DFT results

Calculations on the (001) surface of Cu (Fm-3m) (8.9 Å film) with PBEsol yield an average nearest-neighbor distance of 2.491 angstrom, a height difference between the highest and lowest nuclei in the film of 7.074 angstrom and a shortest nearest-neighbor distance of 2.485 angstrom. With HSE06, we obtain for a slab model of the (11-20) surface of tantalum nitride (about 7 Å thick, with W for the outermost Ta) a calculated VBM–CBM gap of 0.00 eV. With PBEsol, we obtain for AuMgPt4 (Pm) (remark: doubtful) a density of states within about 0.4 eV of the Fermi energy of 0.711 states/eV per atom. With PBE, we obtain for an In atom occupying a Zr lattice site in barium zirconate (Cmmm) (under +0.8% of biaxial strain in the (110) plane, 16.7% In) a unit-cell parameter a of 5.979 angstrom, a unit-cell edge length b of 6.027 angstrom, a c-axis lattice parameter of 4.262 angstrom, a mean distance between the dopant and its 6 nearest neighbours of 2.187 angstrom and a change in cell volume per atom of 0.530 %. Calculations on SnBiSbTe4 (R3m) with rev-vdW-DF2 (remark: doubtful: the gap is so narrow that the bands may be inverted) yield a CBM effective mass of 0.10 mₑ. Calculations on the (010) face of ScAlN2 (Pna21) (6.8 Å film) with HSE06 yield a calculated VBM–CBM gap of 3.54 eV. With PBE, we obtain for the (010) face of orthorhombic nickel germanide (Pnma) (7.0 Å film) a density of states within about 0.4 eV of the Fermi energy of 0.552 states/eV per atom. Calculations on the (11-20) surface of rhombohedral LaAlO3 (R-3c) (10.7 Å film) with PBE0 yield an E_vac − E_CBM of 1.66 eV. Calculations on a neutral S vacancy (4-fold site) in covellite CuS (P63/mmc) (36-atom cell) with PBEsol yield a density of states within about 0.4 eV of the Fermi energy of 0.427 states/eV per atom. Calculations on F substituting for H in fluorite-type LuH2 (Fm-3m) (1 in 16) with r2SCAN yield a density of states within about 0.4 eV of the Fermi energy of 0.198 states/eV per atom. With PBEsol, we obtain for TiPtSi (Pnma) a formation enthalpy of -1.08 eV/atom. Calculations on the (0001) face of beta-silicon nitride (4.4 Å film) with r2SCAN yield an average nearest-neighbor distance of 1.661 angstrom, a height difference between the highest and lowest nuclei in the film of 3.580 angstrom and a shortest nearest-neighbor distance of 1.603 angstrom. With LAK, we obtain for the (001) face of aluminum phosphate (P21) (13.5 Å film) an E_vac − E_CBM of 3.31 eV. Calculations on a slab model of the (100) surface of CaBGeP (about 8 Å thick (on the ordered crystal's own axes), with Pb for the outermost Ge) with PBE yield an electron work function of 3.58 eV. With PBEsol, we obtain for a neutral vacancy on the Pt sublattice (next to 8 Pt and 4 Sn) in Pt6GaSn (P4/mmm) (32-atom cell, from the pure elements) (remark: doubtful: it includes the strain energy of another functional's geometry) a ΔEf of 0.98 eV. Calculations on Cd2Zn4S3Te3 (Cm) with r2SCAN+SOC (remark: doubtful: it includes the strain energy of another functional's geometry) yield a formation enthalpy of -0.67 eV/atom. With r2SCAN, we obtain for a Pb atom occupying an Al lattice site (site 3 of 4) in kyanite (Al2SiO5) (1 in 8) (remark: doubtful) a substitution energy E_sub of 8.70 eV. Calculations on a neutral vacancy on the As sublattice in In2Ga2P3As (Pmm2) (32-atom cell) with PBEsol (remark: doubtful: the moment doesn't fit the electron count, so bands are partly filled on this k-mesh) yield a calculated largest gap near EF of 0.598 eV and a calculated E_LUMO − E_HOMO of 0.000 eV. With PET-OMAD-S (machine-learned potential), we obtain for an In atom occupying a Si lattice site in GeSiC2 (R3m) (1 in 7) a substitution energy E_sub of 2.09 eV. Calculations on the (010) surface of CoNiGeSi (P21/m) (6.5 Å film) with PBE yield an electron work function of 4.61 eV. With r2SCAN, we obtain for a neutral vacancy on the N sublattice (site 6 of 6) in ZnAl6SiN8 (Pm) (32-atom cell) a M_tot per cell of 1 μ_B and a maximum spin magnetic moment on a single atom of 0.083 μ_B. With PET-MAD-S 1.6 (machine-learned potential), we obtain for the (10-10) face of In6SbAs2P3 (P31m) (6.5 Å film) a surface energy of 0.59 J/m^2. With rev-vdW-DF2, we obtain for a sheet of TiS2 (P63/mmc) (4 layers) a cleaving energy of 0.40 J/m^2. With PBEsol, we obtain for the (11-20) face of tungsten phosphide (P-6m2) (8.0 Å film) a density of states within about 0.2 eV of the Fermi energy of 0.757 states/eV per atom.